Computed values

Q: What does HSE06 give for SrSiSn3 (#42) (remark: doubtful)?
A: The DOS within ~0.2 eV of EF is 0.322 states/eV per atom.